Calculated properties

clean (111) surface of copper, surface Cu atom (bonded to 9 Cu, and to Sb of the adsorbate; level with the adsorbate-free surface's top heavy atom; one of 3 alike) beside reacted SbCl3 (split into Sb (on Cu) and 3 × Cl (on Cu)), coverage 1.14 per nm² | RPBE ΔSCF on r2SCAN+rVV10 geometries (remark: its lab check passed, but had no case like this; other products may be lower) | core-level Cu 2p3/2 binding energy (from the Fermi level, calibrated to one measured line): 932.90 eV | core-level Cu 2p3/2 binding-energy shift (relative to the substrate's own line): 0.09 eV